Simulation summary

- K$_{2}$CoH$_{7}$ in Pmm2, no spin: r2SCAN meta-GGA E$_{form}$ -0.20 eV atom⁻¹
- TlSbSe$_{2}$ in P-1: r2SCAN+rVV10 E$_{form}$ -0.38 eV atom⁻¹